[r2SCAN+U] U3Rb4O10 (space group Cmmm): enthalpy of formation = -3.00 eV per atom
[r2SCAN+rVV10] La6SbP4 (space group Cmcm): enthalpy of formation = -1.64 eV per atom
[r²SCAN] TbLi2SbSe4 (space group P2/m): enthalpy of formation = -1.33 eV per atom
[r²SCAN] Al5Ag3Ba (space group Cmcm): enthalpy of formation = -0.20 eV per atom